[r2SCAN meta-GGA] indium gallium oxide (amorphous, 1 In per 5 Ga), In atom (with a share of the trapped electrons; neighbours O at 2.09, 2.11, 2.25 and 2.33 Å; nearest metal Ga at 2.63 Å; 2.56 Å from the defect) at interstitial H (charge -1; as a hydroxyl; nearest metals Ga at 2.4 Å, In at 2.6 Å, Ga at 2.6 Å, Ga at 2.9 Å and In at 3.2 Å) (remark: a learned potential made the glass; metals trap two of the electrons, and in HSE06 such forms are almost never as stable as charge +1; includes a lasting rearrangement of the glass): increase in s-electron count within the atomic sphere relative to the same atom without the defect = 0.10
[HISS] near-interface trivalent silicon (two Si back bonds, one O back bond), HfSiO4 on Si(001), 0.7 Å into the Si from interface 1, the upper (001) face of Si against HfSiO4, total charge -1, reaction: Si-H + H in a bond of the channel → bare Si + H2 (remark: one path at one site in one model; the bonds that change differ from those named; the reactants have a lower arrangement; the same calculation in HSE06 missed its lab check): forward energy barrier = 1.11 eV, energy of reaction (final minus initial state) = 0.77 eV
[HSE06 hybrid DFT] an O vacancy near the interface of amorphous SiO2 on β-Ga2O3(010), 3.7 Å into the β-Ga2O3 from interface 1, at a site bonded to 3 Ga, Fermi level at the VBM of β-Ga2O3, against O2 molecules (remark: one site in one model; not checked against measurements): defect formation energy in charge state +2 = -1.52 eV, defect formation energy in charge state +1 = 1.82 eV, defect formation energy in charge state 0 = 4.64 eV
[ωB97X-D3(BJ)] gas-phase oxidative addition Rh(EtCp)(CO) + H2S → RhH(EtCp)(SH)(CO): Hirshfeld charge of the rhodium atom in the product = 0.30 e